Q: What does r²SCAN0 give for cesium silver bismuth chloride double perovskite (space group Fm-3m) (based on the r²SCAN-rVV10 crystal structure)?
A: The calculated band gap is 3.71 eV.
Measurements on it find a band gap of 2.77 eV (double perovskite).

Task: estimate the SCAN result for rhombohedral indium(III) fluoride (space group R-3c).
Answer: calculated band gap 5.07 eV
In the lab, it shows a band gap of 8.2 eV.